Relaxed structures from a DFT study of these cases:
- an O vacancy with added 2 F near the interface of amorphous HfO2 on amorphous SiO2
- an O vacancy near the interface of amorphous HfO2 on amorphous SiO2

They can include metastable forms and reference structures, such as a clean host or a free molecule. Learned potentials proposed many of the starting structures, and made any amorphous part.

A periodic cell (F2Hf40O149Si35), relaxed in r2SCAN:
226
Lattice="11 0 0 0 11 0 0 0 24.3671" pbc="T T T"
O 7.108 3.735 0.062
Hf 8.061 7.37 0.101
Si 8.021 2.386 0.172
Hf 3.242 10.748 0.248
O 0.727 8.703 0.43
O 1.202 3.28 0.611
O 7.034 1.271 0.879
O 9.328 2.794 1.091
Hf 4.341 7.692 1.088
O 6.309 8.005 1.104
O 1.518 0.333 1.206
Hf 10.607 4.627 1.156
Hf 10.772 10.306 1.247
O 9.074 8.744 1.348
Hf 7.281 10.103 1.42
O 8.718 5.871 1.515
O 3.959 0.805 1.901
O 3.08 9.274 1.876
O 9.036 0.157 1.971
Hf 2.227 2.073 2.11
O 0.614 5.871 2.321
O 4.153 3.34 2.493
O 3.328 6.621 2.487
Hf 5.657 1.949 2.687
O 0.183 9.105 2.945
O 5.913 10.851 2.908
O 0.197 1.513 3.024
O 7.389 2.985 2.97
Hf 9.251 1.874 3.11
Hf 7.891 4.956 3.195
F 4.944 8.52 3.248
O 7.559 9.072 3.207
O 9.811 4.104 3.253
Hf 1.654 7.661 3.27
O 1.624 3.513 3.446
Hf 9.356 8.23 3.357
Hf 3.768 10.345 3.485
O 5.952 5.443 3.619
Hf 3.957 5.036 3.659
O 2.561 0.955 3.947
Hf 0.385 4.978 4.347
O 8.323 6.636 4.335
O 8.158 0.526 4.391
O 10.895 7.096 4.425
O 5.375 1.754 4.625
O 2.658 8.788 4.589
O 2.17 5.987 4.653
Hf 6.69 9.986 4.72
Hf 1.142 1.959 4.994
O 9.975 2.264 5.23
O 9.223 9.084 5.278
O 4.734 10.197 5.25
O 3.881 3.895 5.353
O 7.631 4.382 5.458
O 4.488 6.308 5.564
O 6.23 8.163 5.563
O 0.305 0.135 5.722
Hf 6.538 6.194 5.673
O 1.264 3.851 5.849
Hf 9.264 0.303 6.038
O 10.152 5.259 6.048
Hf 4.156 8.376 6.111
Hf 9.811 7.274 6.208
Hf 4.468 2.195 6.325
O 2.461 1.633 6.628
Hf 9.046 3.568 6.599
Hf 2.749 5.17 6.586
F 7.291 10.503 6.696
O 8.266 1.735 7.101
O 8.05 6.74 7.068
O 0.441 8.015 7.133
Hf 0.827 10.043 7.287
O 2.779 9.741 7.372
O 4.968 0.566 7.537
O 3.167 7.035 7.459
O 5.897 2.946 7.616
O 9.755 10.322 7.764
O 5.082 8.77 7.911
O 10.975 3.029 8.027
O 3.406 3.708 7.967
O 1.252 5.504 8.04
O 5.811 5.78 8.102
Hf 6.72 1.127 8.374
Hf 1.832 2.258 8.484
O 8.76 4.205 8.523
O 0.867 0.476 8.705
Hf 1.685 7.404 8.8
Hf 4.032 10.336 8.939
Hf 7.786 6.041 8.961
Hf 5.081 4.062 9.246
Hf 10.821 4.627 9.232
O 9.783 6.485 9.264
Hf 4.906 7.381 9.334
O 3.344 1.283 9.483
O 0.429 8.951 9.548
O 6.124 10.483 9.613
O 8.46 1.216 9.676
O 3.187 8.495 9.676
Hf 10.069 10.856 9.736
O 6.949 7.627 9.796
O 3.783 5.8 9.928
O 5.991 2.233 10.041
O 6.851 4.672 10.239
O 1.387 3.54 10.274
O 1.072 6.286 10.51
Hf 7.994 3 10.63
O 9.066 9.297 10.643
O 9.856 3.748 10.934
Hf 10.411 7.697 10.882
O 3.989 3.645 11.022
Hf 7.062 9.364 11.01
O 10.83 0.906 11.173
O 3.889 10.581 11.249
O 5.133 8.331 11.286
Hf 4.16 1.666 11.391
Hf 2.586 5.076 11.457
Hf 0.281 2.626 11.903
O 8.98 6.664 11.9
Si 4.18 9.301 12.193
O 7.369 10.906 12.177
O 2.361 1.875 12.339
O 7.833 2.467 12.477
O 0.342 7.952 12.571
O 5.418 1.557 12.88
O 1.058 4.356 12.971
O 3.493 5.921 12.996
O 7.265 8.22 12.992
O 2.928 8.693 13.008
Si 6.986 1.198 13.057
Si 8.402 7.068 13.331
O 5.218 9.745 13.396
O 0.326 1.933 13.79
Si 1.845 1.429 13.851
O 1.966 10.857 14
Si 0.061 7.637 14.121
O 7.722 5.864 14.161
Si 6.162 8.681 14.158
O 9.666 4.17 14.252
O 9.457 7.812 14.319
Si 0.261 4.582 14.418
Si 4.327 6.046 14.368
O 5.363 7.316 14.421
Si 2.314 9.351 14.374
O 7.381 0.93 14.602
O 5.075 4.616 14.589
O 0.441 6.166 14.628
O 2.814 2.166 14.888
O 0.983 8.658 14.953
Si 8.42 4.763 15.136
O 7.036 9.396 15.316
O 3.418 9.313 15.55
O 7.234 3.812 15.736
O 3.463 6.286 15.736
O 0.73 3.906 15.807
Si 7.66 10.865 15.763
Si 5.615 3.912 15.954
O 9.225 10.935 16.212
O 4.964 2.451 16.263
Si 3.412 2.004 16.38
O 9.155 5.445 16.401
O 0.322 1.451 16.845
O 3.102 0.518 16.905
Si 3.381 9.946 17.037
O 6.885 0.275 17.114
Si 0.912 2.966 17.106
O 5.073 4.825 17.201
Si 4.187 6.197 17.194
Si 10.01 0.677 17.434
O 2.516 2.938 17.36
O 5.278 7.362 17.462
O 4.797 9.852 17.716
Si 8.927 5.731 17.969
O 2.385 9.078 17.963
O 9.157 1.841 18.206
O 7.576 6.525 18.159
Si 6.193 10.362 18.233
O 3.067 6.461 18.334
O 0.176 3.497 18.454
O 10.161 6.601 18.512
Si 6.423 7.506 18.601
O 7.021 9.013 18.58
O 10.337 10.591 18.593
O 8.728 4.358 18.784
Si 2.598 7.868 19.034
Si 9.707 3.119 19.051
O 5.971 0.234 19.551
O 1.207 7.608 19.741
Si 10.664 7.248 19.896
O 5.896 7.083 20.076
Si 9.895 10.23 20.117
O 3.649 8.354 20.18
O 9.887 8.624 20.262
O 8.416 10.765 20.49
Si 7.008 0.515 20.737
O 9.703 2.853 20.661
O 7.22 2.101 20.793
O 10.47 6.168 21.095
Si 4.727 7.558 21.101
O 10.95 10.952 21.122
Si 8.386 2.853 21.614
O 3.948 6.31 21.767
O 7.83 4.322 21.958
O 6.296 0.039 22.099
O 5.414 8.552 22.196
Si 0.458 0.357 22.598
O 1.044 1.893 22.619
O 1.105 7.455 22.572
O 5.222 4.254 22.715
Si 10.69 6.591 22.652
O 2.635 4.178 22.909
O 1.749 10.28 22.916
O 8.582 2.067 23.034
Si 3.928 5.209 22.976
Si 6.106 9.751 23.03
Si 6.735 4.645 23.116
O 9.485 7.514 23.129
O 6.866 6.186 23.454
Si 1.629 8.653 23.49
Si 2 2.831 23.569
O 10.765 5.349 23.707
O 7.518 9.391 23.749
O 10.421 0.035 23.764
O 3.205 8.612 23.883
O 3.117 1.81 24.161
O 5.234 10.222 24.348
O 4.065 6.023 24.363

A periodic cell (F2Hf40O149Si35), relaxed in r2SCAN:
226
Lattice="11 0 0 0 11 0 0 0 24.3671" pbc="T T T"
O 6.969 3.772 0.058
Hf 3.276 10.787 0.145
Si 7.877 2.42 0.161
Hf 8.03 7.346 0.17
O 1.15 3.192 0.536
O 0.628 8.696 0.475
O 6.842 1.34 0.852
Hf 4.3 7.686 0.907
O 1.538 0.129 1.079
O 9.168 2.839 1.092
Hf 10.552 4.603 1.148
O 6.233 8.008 1.25
Hf 10.65 10.348 1.292
O 9.001 8.718 1.432
O 8.72 5.814 1.528
Hf 7.141 10.065 1.48
O 3.811 0.987 1.813
O 8.811 0.161 1.89
O 3.482 9.372 1.915
Hf 1.884 1.889 2.042
O 0.668 5.755 2.315
O 4.353 3.711 2.401
Hf 5.484 2.084 2.513
O 3.457 6.789 2.495
O 10.963 1.252 2.553
O 5.856 10.886 2.945
O 0.177 9.106 2.972
Hf 9.152 1.83 3.081
O 7.283 2.953 3.085
O 9.812 4.044 3.263
Hf 7.932 4.914 3.266
Hf 1.665 7.671 3.299
O 7.51 9.125 3.33
Hf 9.334 8.271 3.448
O 1.415 3.244 3.467
Hf 3.734 10.594 3.543
Hf 4.13 5.212 3.674
O 6.087 5.644 3.681
O 2.134 0.722 3.822
O 4.526 1.655 4.223
Hf 0.452 4.908 4.331
O 8.359 0.436 4.403
O 8.416 6.641 4.371
O 10.969 7.061 4.42
O 2.78 8.772 4.524
O 2.252 5.935 4.583
Hf 6.705 10.162 4.83
Hf 1.218 1.926 5.147
O 10.11 2.229 5.176
O 4.724 10.226 5.255
O 4.129 3.976 5.374
O 9.364 9.055 5.364
O 7.691 4.405 5.471
O 6.239 8.251 5.519
O 4.545 6.407 5.573
F 6.416 1.269 5.694
Hf 6.617 6.285 5.707
O 1.437 3.868 5.839
O 0.418 0.107 5.885
O 10.246 5.202 6.034
Hf 9.404 0.228 6.096
Hf 4.607 2.153 6.2
Hf 9.94 7.226 6.24
Hf 4.182 8.428 6.162
O 2.603 1.638 6.62
Hf 9.111 3.534 6.586
Hf 2.884 5.165 6.582
F 7.446 10.394 6.832
O 8.136 6.785 7.074
O 8.479 1.691 7.156
O 0.572 7.953 7.156
O 2.855 9.753 7.403
O 3.263 7.025 7.495
Hf 0.892 9.977 7.462
O 4.963 0.596 7.616
O 6.013 2.961 7.625
O 9.831 10.264 7.849
O 5.162 8.784 7.938
O 0.081 3.013 7.979
O 3.494 3.712 7.975
O 1.353 5.462 8.04
O 5.892 5.794 8.09
Hf 6.787 1.124 8.291
Hf 1.941 2.268 8.509
O 8.846 4.218 8.478
O 0.925 0.504 8.793
Hf 1.795 7.332 8.854
Hf 7.864 6.048 8.962
Hf 4.12 10.351 8.996
Hf 5.169 4.039 9.22
Hf 10.893 4.605 9.202
O 9.874 6.484 9.219
Hf 4.974 7.38 9.343
O 3.39 1.29 9.539
O 0.541 8.911 9.544
O 6.205 10.5 9.615
O 8.504 1.22 9.69
O 3.262 8.494 9.7
O 7.02 7.629 9.797
Hf 10.092 10.916 9.789
O 3.804 5.826 9.933
O 6.051 2.23 10.038
O 6.928 4.676 10.227
O 1.446 3.513 10.272
O 1.112 6.23 10.521
Hf 8.028 2.988 10.645
O 9.146 9.309 10.658
O 9.906 3.735 10.905
Hf 10.468 7.687 10.855
O 4.066 3.662 11.021
Hf 7.129 9.373 11.001
O 10.852 0.895 11.272
O 5.204 8.347 11.29
O 3.972 10.599 11.272
Hf 4.221 1.691 11.417
Hf 2.65 5.067 11.471
O 8.997 6.657 11.829
Hf 0.327 2.644 11.915
Si 4.242 9.306 12.203
O 7.414 10.9 12.196
O 2.414 1.907 12.359
O 7.888 2.463 12.494
O 0.397 7.863 12.552
O 5.475 1.567 12.908
O 1.097 4.364 12.997
O 3.544 5.929 13.008
O 7.303 8.207 12.978
O 2.958 8.71 12.981
Si 7.039 1.194 13.076
Si 8.428 7.032 13.273
O 5.259 9.732 13.426
O 0.374 1.973 13.816
Si 1.887 1.45 13.864
O 1.988 10.874 13.982
O 7.738 5.814 14.074
Si 0.097 7.593 14.107
Si 6.219 8.665 14.161
O 9.705 4.171 14.286
O 9.489 7.75 14.271
Si 2.321 9.361 14.339
Si 4.37 6.045 14.385
O 5.421 7.302 14.443
Si 0.304 4.568 14.454
O 7.426 0.926 14.621
O 5.096 4.604 14.609
O 0.495 6.152 14.678
O 2.854 2.173 14.912
O 0.983 8.672 14.904
Si 8.431 4.774 15.119
O 7.103 9.378 15.313
O 3.409 9.308 15.525
O 7.26 3.818 15.742
O 3.503 6.293 15.75
Si 7.71 10.848 15.769
O 0.747 3.901 15.86
Si 5.641 3.901 15.973
O 9.276 10.926 16.204
O 5.001 2.438 16.288
Si 3.446 2 16.405
O 9.104 5.546 16.368
O 3.129 0.512 16.916
O 0.364 1.434 16.871
Si 3.391 9.935 17.01
O 6.938 0.245 17.125
Si 0.944 2.949 17.15
O 5.085 4.806 17.221
Si 4.212 6.188 17.214
Si 10.05 0.652 17.441
O 2.551 2.927 17.392
O 5.329 7.324 17.491
O 4.831 9.812 17.633
O 2.39 9.082 17.943
Si 8.948 5.736 17.957
O 9.193 1.797 18.234
Si 6.19 10.347 18.218
O 3.079 6.474 18.339
O 7.634 6.541 18.29
O 0.205 3.455 18.509
O 10.221 6.551 18.501
O 7.007 9.011 18.629
O 10.36 10.535 18.574
O 8.745 4.321 18.69
Si 6.439 7.496 18.655
Si 2.592 7.883 19.025
Si 9.71 3.099 19.06
O 5.908 0.242 19.514
O 1.206 7.631 19.751
Si 10.668 7.231 19.891
O 5.878 7.078 20.119
Si 9.846 10.193 20.079
O 3.652 8.396 20.154
O 9.839 8.585 20.236
O 8.366 10.762 20.385
Si 6.971 0.51 20.686
O 9.621 2.899 20.677
O 7.155 2.099 20.779
O 10.458 6.156 21.094
Si 4.675 7.556 21.094
O 10.838 10.925 21.125
Si 8.29 2.889 21.612
O 3.835 6.312 21.691
O 7.722 4.358 21.963
O 6.316 10.967 22.051
O 5.337 8.507 22.25
Si 0.351 0.342 22.592
O 0.893 1.889 22.555
O 1.023 7.476 22.597
O 5.125 4.291 22.664
Si 10.649 6.56 22.659
O 2.521 4.149 22.798
Si 3.792 5.196 22.886
O 1.638 10.272 22.877
O 8.464 2.101 23.034
Si 6.117 9.708 23.011
Si 6.62 4.692 23.12
O 9.403 7.421 23.161
Si 1.925 2.785 23.456
O 6.739 6.224 23.531
Si 1.503 8.694 23.52
O 10.754 5.312 23.7
O 10.337 0.041 23.789
O 7.485 9.307 23.776
O 3.078 1.729 23.881
O 3.095 8.675 23.879
O 3.865 6.011 24.271
O 5.254 10.206 24.319

A periodic cell (F2Hf40O149Si35, charge +1, net moment 1 μB), relaxed in r2SCAN:
226
Lattice="11 0 0 0 11 0 0 0 24.3671" pbc="T T T"
O 6.949 3.736 0.065
Hf 8.009 7.352 0.149
Si 7.882 2.398 0.15
Hf 3.256 10.778 0.159
O 0.644 8.711 0.495
O 1.139 3.212 0.574
O 6.869 1.303 0.855
Hf 4.284 7.669 0.918
O 1.533 0.182 1.123
O 9.169 2.831 1.086
Hf 10.514 4.6 1.117
O 6.213 8.016 1.254
Hf 10.674 10.358 1.306
O 8.995 8.707 1.429
O 8.697 5.796 1.498
Hf 7.154 10.067 1.472
O 3.822 0.952 1.829
O 8.846 0.152 1.916
O 3.439 9.348 1.933
Hf 1.942 1.94 2.064
O 0.626 5.741 2.329
O 4.25 3.644 2.39
Hf 5.483 2.066 2.502
O 3.421 6.767 2.512
O 0.001 1.336 2.631
O 5.857 10.88 2.944
O 0.175 9.115 2.987
Hf 9.153 1.83 3.088
O 7.269 2.942 3.071
Hf 7.896 4.91 3.219
O 9.786 4.037 3.261
Hf 1.663 7.692 3.316
O 7.507 9.129 3.328
Hf 9.32 8.268 3.438
Hf 3.745 10.579 3.543
O 1.483 3.272 3.59
Hf 4.075 5.165 3.66
O 6.035 5.591 3.66
O 2.154 0.713 3.83
O 4.553 1.654 4.224
Hf 0.389 4.933 4.296
O 8.38 6.629 4.319
O 8.351 0.432 4.416
O 10.957 7.074 4.426
O 2.781 8.763 4.549
O 2.221 5.896 4.627
Hf 6.707 10.163 4.827
Hf 1.181 1.84 5.146
O 10.091 2.219 5.185
O 4.724 10.234 5.267
O 4.05 3.958 5.375
O 9.334 9.037 5.371
O 7.664 4.402 5.451
O 6.229 8.248 5.508
O 4.535 6.395 5.581
F 6.424 1.275 5.719
Hf 6.616 6.279 5.676
O 0.393 0.053 5.869
O 1.378 3.838 5.91
O 10.23 5.21 6.005
Hf 9.381 0.213 6.115
Hf 4.603 2.143 6.197
Hf 4.197 8.44 6.175
Hf 9.947 7.248 6.254
O 2.592 1.627 6.604
Hf 9.085 3.536 6.554
Hf 2.926 5.224 6.609
F 7.438 10.392 6.838
O 8.131 6.771 7.05
O 8.488 1.696 7.176
O 0.584 7.972 7.157
O 2.849 9.756 7.434
O 3.307 7.04 7.532
Hf 0.887 9.989 7.493
O 4.954 0.606 7.625
O 6.004 2.971 7.624
O 0.163 3.11 7.772
O 5.176 8.796 7.946
O 9.821 10.246 7.863
O 3.495 3.727 7.975
O 1.361 5.506 7.999
O 5.893 5.794 8.095
Hf 6.781 1.135 8.297
Hf 1.986 2.268 8.516
O 8.894 4.227 8.453
O 0.862 0.579 8.772
Hf 7.867 6.051 8.948
Hf 1.807 7.361 8.866
Hf 4.145 10.347 9.016
Hf 5.174 4.045 9.23
Hf 10.905 4.649 9.173
O 9.886 6.505 9.186
Hf 4.985 7.38 9.348
O 3.389 1.283 9.544
O 0.556 8.935 9.547
O 6.221 10.509 9.618
O 8.503 1.235 9.696
O 3.275 8.5 9.718
O 7.036 7.633 9.787
Hf 10.07 10.927 9.805
O 3.815 5.829 9.941
O 6.051 2.239 10.043
O 1.427 3.5 10.212
O 6.947 4.676 10.212
O 1.103 6.214 10.487
Hf 8.033 2.992 10.664
O 9.149 9.307 10.668
O 9.921 3.735 10.86
Hf 10.464 7.693 10.855
O 4.053 3.66 11.02
Hf 7.132 9.374 11.017
O 10.851 0.887 11.284
O 5.216 8.349 11.286
O 3.995 10.604 11.276
Hf 4.231 1.692 11.438
Hf 2.659 5.074 11.488
O 8.997 6.652 11.804
Hf 0.332 2.644 11.901
Si 4.255 9.306 12.208
O 7.43 10.912 12.191
O 2.412 1.912 12.349
O 7.904 2.469 12.508
O 0.418 7.832 12.534
O 5.492 1.575 12.915
O 1.106 4.37 12.97
O 3.556 5.939 13.005
O 7.314 8.202 12.972
O 2.966 8.718 12.971
Si 7.056 1.196 13.091
Si 8.433 7.019 13.258
O 5.282 9.73 13.421
O 0.377 1.997 13.805
Si 1.883 1.453 13.861
O 1.961 10.874 13.952
O 7.741 5.802 14.053
Si 0.111 7.577 14.095
O 9.503 7.732 14.245
Si 6.237 8.663 14.168
O 9.714 4.175 14.268
Si 2.315 9.369 14.327
Si 0.313 4.559 14.445
Si 4.381 6.048 14.392
O 5.434 7.304 14.447
O 7.442 0.918 14.63
O 5.099 4.603 14.602
O 0.518 6.141 14.667
O 2.864 2.156 14.905
O 0.982 8.668 14.886
Si 8.438 4.77 15.109
O 7.131 9.373 15.311
O 3.406 9.329 15.505
O 7.266 3.815 15.729
O 3.507 6.296 15.749
O 0.758 3.894 15.847
Si 7.742 10.84 15.778
Si 5.647 3.898 15.967
O 9.312 10.923 16.195
O 5.011 2.432 16.276
Si 3.455 1.996 16.404
O 9.11 5.546 16.354
O 3.13 0.515 16.926
O 0.385 1.436 16.871
Si 3.407 9.939 16.999
O 6.992 0.231 17.145
Si 0.958 2.954 17.148
O 5.089 4.804 17.212
Si 4.203 6.177 17.22
Si 10.069 0.656 17.44
O 2.566 2.939 17.38
O 5.302 7.323 17.521
O 4.868 9.822 17.571
Si 8.946 5.744 17.943
O 2.422 9.072 17.934
O 9.207 1.806 18.221
Si 6.205 10.338 18.217
O 3.059 6.45 18.337
O 7.617 6.529 18.265
O 0.218 3.463 18.505
O 10.209 6.577 18.486
O 10.372 10.548 18.585
O 8.758 4.331 18.684
Si 6.431 7.481 18.669
O 6.997 8.997 18.656
Si 2.596 7.872 19.017
Si 9.72 3.107 19.051
O 5.902 0.236 19.508
O 1.204 7.648 19.742
Si 10.665 7.247 19.877
O 5.889 7.052 20.14
O 3.662 8.375 20.147
Si 9.847 10.204 20.084
O 9.839 8.597 20.242
O 8.366 10.775 20.387
Si 6.963 0.512 20.679
O 9.619 2.901 20.669
O 7.145 2.102 20.778
O 10.457 6.165 21.077
Si 4.678 7.543 21.099
O 10.836 10.929 21.144
Si 8.288 2.885 21.603
O 3.831 6.31 21.713
O 7.72 4.349 21.979
O 6.307 10.97 22.048
O 5.331 8.502 22.258
Si 0.344 0.349 22.607
O 0.887 1.895 22.589
Si 10.638 6.562 22.641
O 1.008 7.485 22.604
O 5.113 4.274 22.674
O 2.508 4.152 22.821
Si 3.788 5.189 22.898
O 1.64 10.284 22.907
O 8.471 2.09 23.026
Si 6.097 9.716 23.009
Si 6.609 4.669 23.128
O 9.391 7.415 23.156
Si 1.913 2.796 23.487
Si 1.501 8.693 23.525
O 6.723 6.199 23.553
O 10.746 5.309 23.682
O 10.338 0.041 23.81
O 7.466 9.314 23.781
O 3.092 8.664 23.886
O 3.06 1.75 23.953
O 3.865 5.995 24.293
O 5.233 10.22 24.318

A periodic cell (F2Hf40O149Si35, charge +2), relaxed in r2SCAN:
226
Lattice="11 0 0 0 11 0 0 0 24.3671" pbc="T T T"
Si 7.872 2.429 0.144
O 6.939 3.766 0.055
Hf 8.008 7.362 0.143
Hf 3.267 10.767 0.173
O 0.603 8.704 0.466
O 1.062 3.231 0.553
O 6.84 1.343 0.849
Hf 4.298 7.663 0.9
O 9.144 2.858 1.097
Hf 10.506 4.63 1.128
O 1.547 0.084 1.171
O 6.222 8.026 1.245
Hf 10.638 10.36 1.303
O 8.991 8.734 1.431
O 8.689 5.838 1.528
Hf 7.138 10.073 1.473
O 3.829 0.957 1.837
O 8.809 0.18 1.9
O 3.502 9.361 1.915
Hf 1.909 1.915 1.997
O 0.64 5.765 2.324
O 4.298 3.66 2.406
Hf 5.503 2.076 2.466
O 3.432 6.78 2.494
O 10.978 1.306 2.569
O 0.164 9.097 2.972
O 5.863 10.922 2.967
Hf 9.144 1.848 3.089
O 7.266 2.954 3.088
Hf 7.904 4.927 3.246
O 9.79 4.052 3.263
Hf 1.646 7.664 3.305
O 7.487 9.127 3.323
Hf 9.311 8.264 3.445
O 1.447 3.252 3.507
Hf 3.729 10.582 3.539
Hf 4.098 5.203 3.657
O 6.053 5.624 3.675
O 2.151 0.746 3.815
O 4.516 1.657 4.228
Hf 0.415 4.918 4.305
O 8.356 0.435 4.408
O 8.387 6.637 4.362
O 10.95 7.064 4.426
O 2.778 8.77 4.522
O 2.232 5.925 4.595
Hf 6.705 10.165 4.835
Hf 1.198 1.888 5.146
O 10.099 2.227 5.179
O 4.721 10.232 5.256
O 4.069 3.954 5.352
O 9.337 9.047 5.366
O 7.675 4.406 5.474
O 6.217 8.245 5.523
F 6.379 1.292 5.64
O 4.531 6.376 5.578
Hf 6.615 6.276 5.715
O 1.413 3.866 5.846
O 0.409 0.081 5.872
O 10.241 5.198 6.022
Hf 9.395 0.216 6.101
Hf 4.177 8.436 6.162
Hf 4.599 2.169 6.251
Hf 9.941 7.235 6.252
O 2.589 1.639 6.617
Hf 9.096 3.534 6.583
Hf 2.899 5.194 6.591
F 7.429 10.409 6.83
O 8.135 6.781 7.07
O 0.583 7.963 7.147
O 8.461 1.689 7.154
O 2.858 9.763 7.412
O 3.282 7.033 7.507
Hf 0.893 9.983 7.479
O 4.969 0.604 7.622
O 6.012 2.961 7.63
O 0.111 3.054 7.88
O 3.514 3.703 7.948
O 5.159 8.796 7.94
O 9.829 10.265 7.857
O 1.365 5.468 8.014
O 5.902 5.796 8.086
Hf 6.796 1.127 8.331
Hf 1.957 2.267 8.527
O 8.866 4.219 8.477
O 0.904 0.538 8.792
Hf 1.792 7.336 8.851
Hf 7.876 6.059 8.97
Hf 4.133 10.35 9.018
Hf 5.172 4.052 9.245
Hf 10.898 4.622 9.196
O 9.899 6.498 9.179
Hf 4.983 7.374 9.345
O 3.408 1.294 9.533
O 0.554 8.921 9.537
O 6.211 10.505 9.62
O 8.517 1.242 9.694
O 3.265 8.494 9.688
O 7.025 7.644 9.778
Hf 10.084 10.924 9.808
O 3.822 5.816 9.934
O 6.062 2.243 10.044
O 1.439 3.499 10.244
O 6.933 4.688 10.225
O 1.114 6.209 10.493
Hf 8.036 3.006 10.665
O 9.153 9.309 10.664
O 9.921 3.744 10.888
Hf 10.47 7.688 10.852
O 4.061 3.658 11.024
Hf 7.136 9.368 11.022
O 10.862 0.894 11.281
O 5.199 8.347 11.274
O 3.974 10.598 11.27
Hf 4.223 1.688 11.444
Hf 2.658 5.069 11.495
O 8.979 6.65 11.766
Hf 0.331 2.648 11.926
Si 4.247 9.303 12.207
O 7.435 10.919 12.174
O 2.413 1.914 12.361
O 7.907 2.475 12.505
O 0.421 7.799 12.533
O 5.495 1.569 12.908
O 1.105 4.362 13.001
O 3.549 5.93 13.014
O 7.311 8.198 12.952
O 2.966 8.706 12.977
Si 7.062 1.198 13.083
Si 8.424 7.003 13.228
O 5.285 9.728 13.409
O 0.379 1.972 13.82
Si 1.893 1.445 13.873
O 7.731 5.778 14.007
O 1.996 10.87 13.959
Si 0.107 7.568 14.097
O 9.495 7.707 14.22
Si 6.238 8.656 14.155
O 9.722 4.188 14.306
Si 2.318 9.358 14.335
Si 4.384 6.043 14.395
O 5.437 7.297 14.428
Si 0.32 4.566 14.478
O 7.459 0.911 14.614
O 5.101 4.598 14.606
O 0.529 6.147 14.7
O 2.867 2.156 14.916
O 0.965 8.68 14.874
Si 8.423 4.787 15.105
O 7.133 9.361 15.294
O 3.401 9.301 15.522
O 7.273 3.809 15.722
O 3.534 6.301 15.765
Si 7.728 10.832 15.768
O 0.762 3.885 15.873
Si 5.658 3.891 15.966
O 9.287 10.902 16.218
O 5.025 2.426 16.272
O 9.025 5.631 16.344
Si 3.474 1.988 16.409
O 3.186 0.499 16.926
O 0.389 1.41 16.866
Si 3.401 9.918 17.014
O 6.916 0.227 17.098
Si 0.97 2.924 17.16
O 5.102 4.785 17.222
Si 4.256 6.184 17.222
Si 10.077 0.628 17.444
O 2.577 2.912 17.392
O 5.427 7.276 17.473
O 4.841 9.735 17.639
Si 8.96 5.734 17.949
O 2.383 9.087 17.948
O 9.215 1.765 18.241
Si 6.196 10.323 18.204
O 3.15 6.509 18.359
O 7.685 6.519 18.449
O 0.239 3.417 18.525
O 10.26 6.526 18.469
O 8.78 4.285 18.612
O 7.044 9.008 18.621
O 10.396 10.518 18.582
Si 6.478 7.494 18.689
Si 9.731 3.078 19.047
Si 2.599 7.899 19.036
O 5.914 0.226 19.495
O 1.218 7.602 19.751
Si 10.675 7.216 19.863
O 5.853 7.123 20.139
Si 9.855 10.176 20.075
O 3.624 8.432 20.191
O 9.847 8.568 20.219
O 8.379 10.757 20.385
Si 6.978 0.503 20.663
O 9.616 2.913 20.669
O 7.154 2.093 20.768
O 10.448 6.151 21.078
Si 4.649 7.582 21.114
O 10.841 10.896 21.147
Si 8.283 2.892 21.594
O 3.814 6.33 21.711
O 7.706 4.357 21.961
O 6.313 10.968 22.032
O 5.31 8.509 22.295
Si 0.354 0.356 22.592
O 0.899 1.901 22.551
Si 10.62 6.578 22.631
O 0.992 7.504 22.587
O 5.104 4.289 22.654
O 2.498 4.157 22.817
Si 3.777 5.197 22.884
O 1.653 10.299 22.912
O 8.464 2.11 23.027
Si 6.103 9.73 23.007
Si 6.6 4.688 23.108
O 9.376 7.444 23.136
Si 1.865 2.825 23.487
O 6.721 6.217 23.54
Si 1.491 8.706 23.511
O 10.724 5.344 23.694
O 10.36 0.076 23.815
O 7.47 9.332 23.786
O 3.074 8.664 23.903
O 2.966 1.786 24.079
O 3.86 5.988 24.286
O 5.244 10.249 24.316
